DFT results

LaCu3Zn (space group I4mm) was studied in r2SCAN, where its width of hyperbolic range equals 0.00 eV and its mean interband ε2 from 800 to 2500 nm equals 51.
Within r2SCAN+rVV10, C₁₆H₁₁NO₂ (space group P1̄, triclinic) is found to have an elastic constant (C11) of 18.8 GPa, an elastic constant (C12) of 12.8 GPa, an elastic constant (C13) of 18.4 GPa, an elastic constant (C22) of 35.4 GPa, an elastic constant (C23) of 27.5 GPa and an elastic constant (C33) of 48.2 GPa.
Within r2SCAN + SOC, Br₆Li₂NaSb (space group R3, rhombohedral) is found to have a valence spin splitting of 81 meV, a conduction spin splitting of 42 meV and a conduction spin splitting coefficient α of 0.21 eV Å.
Within r2SCAN, BaO₆SnTe (space group P3̄1c, trigonal) is found to have an elastic constant (C11) of 204 GPa, an elastic constant (C12) of 99.8 GPa, an elastic constant (C13) of 50.7 GPa, an elastic constant (C33) of 105 GPa, an elastic constant (C44) of 34.9 GPa and an elastic constant (C15) of 15.5 GPa.
O₁₁Te₄Y₂ (space group C2/c, monoclinic) was studied in r2SCAN, where its bulk over shear modulus equals 1.50, its longitudinal sound speed equals 4.48 km/s, its transverse sound speed equals 2.66 km/s, its mean sound speed equals 2.95 km/s, its Debye temperature equals 360 K and its minimum lattice thermal conductivity equals 0.92 W/(m K).
Within r2SCAN, GaPdSc₂ (space group Pmma, orthorhombic) is found to have a colour CIELAB (L*) of 76, a colour CIELAB (a*) of -2, a colour CIELAB (b*) of 7 and a colour CIELAB (C*) of 7.
Within r2SCAN+rVV10, Cd₂Cs₂PbSe₄ (space group C2/m, monoclinic) is found to have a calculated least direct gap with spin-orbit coupling of 2.05 eV.
Y2O2Se (space group I4/mmm) was studied in HSE06, where its calculated band gap equals 2.96 eV.
Ir₂Mg₅Y (space group Immm, orthorhombic) was studied in r2SCAN, where its volume equals 20.4 Å³ per atom.
BaSrSb3 (space group Pnna) was studied in r2SCAN+rVV10, where its resistivity times mean free path along worst axis equals 105 ×10⁻¹⁶ Ω m².
Within r2SCAN, Pt₂TiZn₃ (space group C2/m, monoclinic) is found to have an interband ε2 (3 eV) of 21 and an interband ε2 (5 eV) of 8.8.
S₄SrY₂ (space group Fd3̄m, cubic) was studied in r2SCAN+rVV10, where its highest NQR line (S) equals 1.50 MHz.